formula & space group & functional & net magnetic moment μ [μB per atom] \\
\hline
AgTi & #141 & PBE & 0.70 \\